Computed values

c-Si, Cd on a lattice site (Cd_Si), charge -1, spin 1/2, about Cs symmetry, nucleus: Cd with 4 Si at 2.48 to 2.61 Å, part of the defect, 2.61 Å from the atom with the most spin / HSE06 (remark: sensitive to the k-mesh; the isotropic part lacks core polarization) / principal ¹¹¹Cd hyperfine value (smallest in size): -4.87 MHz / principal ¹¹¹Cd hyperfine value (middle in size): 210 MHz / principal ¹¹¹Cd hyperfine value (largest in size): 213 MHz